compound; symmetry; system; experimental value; method; result
ordered Hf0.8Zr0.2S1.2Se0.8; P3m1; pressurized to 1 GPa; -; TPSSh; calculated lowest direct bandgap 1.880 eV
ScSbSe3; P21/m; -; -; DD-r²SCANH; calculated lowest direct bandgap 1.601 eV
CaHfN2O8; P-3; -; -; HSE06 hybrid DFT; "calculated lowest direct bandgap 5.714 eV; harmonic average of the effective mass of holes over crystal directions 1.654 mₑ"
Zn5HgSe3Te3; P3m1; -; -; HSE06 hybrid DFT; "calculated lowest direct bandgap 1.216 eV; median ħω of optical transitions 5.441 eV"
LiRb2AsF6; Fm-3m; uniaxial [001] strain of -2.4%; -; M06-SX; calculated lowest direct bandgap 6.917 eV
Rb2TeCl4Br2; I4/mmm; -; -; SCAN; calculated lowest direct bandgap 2.661 eV
PbB2SnO6; R-3; -; -; HSE06 hybrid DFT; "calculated lowest direct bandgap 5.601 eV; harmonic average of the effective mass of holes over crystal directions 1.791 mₑ"
C24H16F4I2N2; P-1; uniaxial [010] strain of +2.4%; -; RS-DDH; calculated lowest direct bandgap 5.356 eV
LuNa3Cl6; R3; -; -; r2SCAN meta-GGA; calculated lowest direct bandgap 6.269 eV
SrO2; I4/mmm; +1% uniaxial strain along [100]; -; OFR2; calculated lowest direct bandgap 2.818 eV
BaGeSi; P2_13; -; -; OFR2; calculated lowest direct bandgap 0.216 eV
Mg7Se5Te2; R3m; uniaxial [11-20] strain of -1%; -; HSE06 hybrid DFT; calculated lowest direct bandgap 2.387 eV
PbSbSe2I; C2/m; at 3 GPa; -; HSE06 hybrid DFT; calculated lowest direct bandgap 1.528 eV
α-Li3N; -; +2% biaxial strain in (0001), no Poisson relaxation; -; HSE06 hybrid DFT; calculated lowest direct bandgap 2.160 eV
RbCdInI4Br2; C2; +1.5% biaxial strain in the (001) plane, other dimensions held; -; HSE06 hybrid DFT; "calculated lowest direct bandgap 3.023 eV; energy difference ΔE with respect to the unstrained lattice 1.892 meV per atom; average in-plane stress (tensile positive) 0.506 GPa"
ordered PbAgBiSe1.5S1.5; Pm; -; -; M05; calculated lowest direct bandgap 2.367 eV
InGeP; P3m1; -; -; r²SCAN+D3(BJ); calculated lowest direct bandgap 0.376 eV
TiSrO3; P4mm; -; TiSrO3 (cubic perovskite): smallest direct gap 3.75 eV (298 K, Gamma-Gamma); GW (G0W0@PBE); calculated lowest direct bandgap 3.777 eV
rhombohedral CrLaO3; -; -; CrLaO3 (Pnma): band gap 3.21 eV (powder), ordered moment 2.45 μB (for Cr, 4.2 K); HSE06 hybrid DFT; "calculated lowest direct bandgap 4.500 eV; largest local magnetic moment (spin contribution) 2.801 μ_B"
ZnS; P6_3/mmc; -; ZnS (zincblende, F-43m): band gap 3.8 eV (direct); sX-LDA; calculated lowest direct bandgap 2.064 eV
NbBi2KSe6; C2/m; -; -; HSE06 hybrid DFT; calculated lowest direct bandgap 0.652 eV
ScLaH2ClI3; P3m1; -; -; HSE06+D3; calculated lowest direct bandgap 2.782 eV
Sc2Ge2O7; Fd-3m; -; -; DFT (PBEsol); calculated lowest direct bandgap 3.854 eV
SrNiSO6; P312; -0.5% biaxial strain in the (0001) plane; -; DFT (PBEsol); calculated lowest direct bandgap 1.160 eV